[r2SCAN+rVV10] Si(100)/LiOH(001) stack: work of separation = 0.202 J/m², shortest distance across = 2.48 Å, interface dipole = 0.939 eV